DFT results

Q: What does r²SCAN give for tetragonal holmium pyrogermanate?
A: The εs is 10.7.